DFT results

According to r²SCAN+U, CdCoP2O7 (space group P1) has an electrons per atom (filled shells, Cd 4d) of 9.9, a band centre from the valence band top (filled shells, Cd 4d) of -6.62 eV, an electrons per atom (filled shells, Co 3d) of 7.2, a band centre from the valence band top (filled shells, Co 3d) of -2.22 eV, an electrons per atom (filled shells, P 3p) of 1.1 and a band centre from the valence band top (filled shells, P 3p) of -6.07 eV.
According to r²SCAN+U, PuMgAgCl6 (space group P-31c, no. 163) has an electrons per atom (filled shells, Ag 4d) of 9.9, a band centre from the valence band top (filled shells, Ag 4d) of -1.94 eV, an electrons per atom (filled shells, Pu 6d) of 1.8, an electrons per atom (filled shells, Pu 5f) of 5.2, a band centre from the valence band top (filled shells, Pu 5f) of -0.59 eV and an electrons per atom (filled shells, Cl 3p) of 5.5.
At the r²SCAN level, Zn5Ni5Ca2 (space group Pmmm, no. 47) shows an electrons per atom (filled shells, Ni 3d) of 9.1, a band centre from the Fermi level (filled shells, Ni 3d) of -1.63 eV, an electrons per atom (filled shells, Zn 3d) of 10 and a band centre from the Fermi level (filled shells, Zn 3d) of -7.48 eV.
According to r²SCAN, Al6Ca4PoO12 (space group I-43m, no. 217) has an electrons per atom (filled shells, Al 3p) of 0.7, a band centre from the valence band top (filled shells, Al 3p) of -4.15 eV, an electrons per atom (filled shells, Po 6p) of 5.3, a band centre from the valence band top (filled shells, Po 6p) of -0.09 eV, an electrons per atom (filled shells, O 2p) of 5.3 and a band centre from the valence band top (filled shells, O 2p) of -3.25 eV.
At the r²SCAN+rVV10 level, SnRb2Sb2Se6 (space group P-3, no. 147) shows an electrons per atom (filled shells, Rb 4p) of 6.0, a band centre from the valence band top (filled shells, Rb 4p) of -10.78 eV, an electrons per atom (filled shells, Sn 5s) of 1.3, a band centre from the valence band top (filled shells, Sn 5s) of -7.63 eV, an electrons per atom (filled shells, Sn 5p) of 2.0 and an electrons per atom (filled shells, Sb 5s) of 1.8.
According to r²SCAN+rVV10, TiTeO3F2 (space group P21/m, no. 11) has an electrons per atom (filled shells, Ti 3d) of 1.9, a band centre from the valence band top (filled shells, Ti 3d) of -3.58 eV, an electrons per atom (filled shells, Te 5s) of 1.4, a band centre from the valence band top (filled shells, Te 5s) of -7.31 eV, an electrons per atom (filled shells, Te 5p) of 1.8 and a band centre from the valence band top (filled shells, Te 5p) of -3.98 eV.
At the r²SCAN level, URb2O2F4 (space group C2/m, no. 12) shows an electrons per atom (filled shells, O 2p) of 4.5, a band centre from the valence band top (filled shells, O 2p) of -1.77 eV, an electrons per atom (filled shells, F 2p) of 5.5 and a band centre from the valence band top (filled shells, F 2p) of -2.41 eV.
At the r²SCAN level, AlGaLa6 (space group I4/mmm, no. 139) shows an electrons per atom (filled shells, Ga 4p) of 2.0, a band centre from the Fermi level (filled shells, Ga 4p) of -1.50 eV, an electrons per atom (filled shells, Al 3p) of 1.9 and a band centre from the Fermi level (filled shells, Al 3p) of -1.50 eV.